NaCoF4 [Cmmm], biaxially strained by -1.5% in the (001) plane by SCAN → maximum site-projected spin moment 3.222 Bohr magnetons